| Formula | Space group | Case | Functional | Result |
|---|---|---|---|---|
| AuNaC<sub>2</sub> | P4/mmm, #123 | ε<sub>biax</sub> = +1% in the (001) plane | HSE06 | calculated electronic band gap 2.1 eV |
| CoPt<sub>5</sub>Mn<sub>2</sub> | P3m1, #156 | ε<sub>biax</sub> = +3% in the (0001) plane | PBEsol | perpendicular strain ε<sub>⊥</sub> along the (0001) normal -3.033 % |
| SnHf<sub>2</sub>S<sub>5</sub>Se | P3m1, #156 | - | rev-vdW-DF2 | calculated minimum direct band gap 1.355 eV |
| LaGa6Al | P4/mmm | - | r2SCAN | volume 20 A^3/atom |